DFT results

formula  symmetry  case  theory  remark  result
SiC  F-43m  N on Si's site at the C core of the Lomer edge dislocation, Burgers vector 1/2⟨110⟩, line along ⟨110⟩, glide plane (001), core structure: 5/7 ring, one defect per 12.3 Å of line  HSE06 on r2SCAN geometries  the same calculation in r2SCAN missed its lab check in Si; the crystal between the cell's cores is strongly sheared  defect–dislocation binding energy for q = +1, positive for attraction 2.51 eV; defect–dislocation binding energy for q = 0, positive for attraction 2.62 eV
added Ir atom in a-Nb2O5  -  total charge -1, EF halfway between the band edges, sample mean over cells with the metal at each cell's lowest-energy site  r2SCAN  not checked against measurements; a learned potential made the glass; the glass settled further in some cells  E_sol vs. bulk Ir 3.74 eV; solution energy relative to an isolated Ir atom -3.36 eV
In-Ga-Zn oxide (amorphous, 2:1:2 metal atomic ratio)  -  O atom (neighbours Zn at 1.95 Å (which has 4 O), Ga at 2.15 Å (5 O), In at 2.18 Å (6 O), In at 2.24 Å (6 O); 3.5 Å from the defect) at an O vacancy (charge 0; the missing O was bonded to 2 Ga and 1 Zn; nearest metals Ga at 1.3 Å, Zn at 1.9 Å, Ga at 2.7 Å, Zn at 2.8 Å and In at 3.4 Å)  r2SCAN  not checked against measurements; a learned potential made the glass; includes a lasting rearrangement of the glass; with the core hole its sign may differ  O 1s binding energy shift in the initial-state approximation, relative to the O mean in the pristine film 0.13 eV; initial-state O 1s core-level shift (CLS) from the same atom's binding energy in the pristine structure 1.02 eV
zircon-type ZrSiO4  -  Se atom occupying an O lattice site  r2SCAN  -  number of unpaired spins in charge state +6 0.0; number of unpaired spins in charge state +5 1; number of unpaired spins in charge state +4 0.0; number of unpaired spins in charge state +3 1; number of unpaired spins in charge state +1 1; number of unpaired spins in charge state 0 0.0
In-Ga-Zn oxide (amorphous, 2:3:1 metal atomic ratio)  -  H atom (neighbours Ga at 1.53 Å (which has 3 O), Ga at 2.10 Å (5 O); nearest O at 2.30 and 2.45 Å) at an O vacancy with one H 3.9 Å away (charge -1; as H on metal; the missing O was bonded to 1 In, 2 Ga and 1 Zn; the metals nearest to the vacant site are Zn at 1.5 Å, Ga at 1.8 Å, Ga at 2.1 Å, Zn at 2.6 Å and In at 3.6 Å)  LAK on r2SCAN geometries  such values missed their lab check, which had only other elements; a learned potential made the glass; metals trap two of the electrons, and in HSE06 such forms are almost never as stable as charge +1  C_Q(²H) 0.093 MHz; quadrupole asymmetry parameter η 0.23
SrTiO3–SrZrO3 perovskite superlattice with (001) orientation  -  1/3 cation-layer sequence, fully relaxed, Pc symmetry, pseudocubic axes ordered a ≤ b  PBEsol  the same calculation in PBEsol on the r2SCAN+rVV10 structure missed its lab check  electronic dielectric constant along a 4.79; high-frequency relative permittivity ε∞ in the b direction 4.79; ε∞ (E ∥ c) 4.88
beta-gallium oxide  -  complex formed by the O self-interstitial and a Hf atom occupying a Ga lattice site, charge 0, spin 1/2, on the Ga site with 6 O at a mean 2.00 Å, about C1 symmetry, nucleus: Ga with 4 O at 1.83 to 1.89 Å, 2.37 Å from the atom with the most spin  PBEsol on HSE06 geometries  this charge is never the stable one  CQ(⁶⁹Ga) 26.0 MHz; net spin within the atom's Voronoi cell -0.004 electrons
tetragonal Al3Hf  I4/mmm, No. 139  free-standing 0.47 nm thick (112) film, TiAl3-type structure, 2-atomic-layer film  r2SCAN  this method missed its lab check on elements' work functions  WF 4.15 eV